Calculated properties

Q: What does DFT-PBE give for the Co₂CdSi (110) surface [P4/mmm] (7.9 Å film)?
A: The workfunction is 4.51 eV.